DFT results

Calculations on Ca3PtIn3Ge2 (P-62m) with r2SCAN yield a wavelength of the reflectance dip of 390 nm and a reflectance at the local minimum of the reflection spectrum of 46 %.